Computed values

Crystal, Space group, Theory, Result
InGaN₂, P4/mmm, PET-MAD-S 1.6 (machine-learned potential), Voigt–Reuss–Hill shear modulus 122.3 GPa; VRH Young's modulus 308.5 GPa; C11 404.9 GPa; C12 77.92 GPa; C13 162.1 GPa; C33 323.6 GPa
Nb₂W₃C₂N₃, Pm, PET-OMat-S (machine-learned potential), Voigt–Reuss–Hill shear modulus 233.0 GPa; VRH Young's modulus 573.3 GPa; Poisson's ratio from the Hill-averaged bulk and shear moduli 0.230; polycrystalline longitudinal elastic wave velocity vl 7.318 km/s; transverse sound velocity vt of the polycrystalline aggregate 4.333 km/s; Debye characteristic temperature from elastic data 647.5 K
SnSi₅C₆, P3m1, PET-OMat-S (machine-learned potential), Voigt–Reuss–Hill shear modulus 156.0 GPa; VRH Young's modulus 364.6 GPa; C11 397.7 GPa; C12 86.86 GPa; C13 51.03 GPa; C33 477.1 GPa
Ru₁₁Ir, Pmm2, SevenNet-l3i5 (machine-learned potential), Voigt–Reuss–Hill shear modulus 88.41 GPa; VRH Young's modulus 242.7 GPa; Poisson's ratio from the Hill-averaged bulk and shear moduli 0.373; polycrystalline longitudinal elastic wave velocity vl 5.813 km/s; transverse sound velocity vt of the polycrystalline aggregate 2.618 km/s; Debye characteristic temperature from elastic data 364.8 K
HfMn₆Sn₄Ge₂, P6/mmm, PET-OMat-S (machine-learned potential), Voigt–Reuss–Hill shear modulus 73.97 GPa; VRH Young's modulus 178.1 GPa; C11 212.6 GPa; C12 46.21 GPa; C13 38.21 GPa; C33 233.1 GPa
SnGe, F4̄3m, GFN1-xTB (tight binding), Voigt–Reuss–Hill shear modulus 22.94 GPa; VRH Young's modulus 61.58 GPa; C11 86.49 GPa; C12 54.32 GPa; C44 29.10 GPa
Ti₂WMoAl₁₂, I4/mmm, PET-MAD-S 1.6 (machine-learned potential), Voigt–Reuss–Hill shear modulus 88.93 GPa; VRH Young's modulus 212.4 GPa; C11 292.1 GPa; C12 25.07 GPa; C13 37.74 GPa; C33 256.7 GPa
ScRuB, P-62m, PET-MAD-S 1.6 (machine-learned potential), Voigt–Reuss–Hill shear modulus 96.24 GPa; VRH Young's modulus 245.0 GPa; C11 285.4 GPa; C12 149.8 GPa; C13 93.36 GPa; C33 376.9 GPa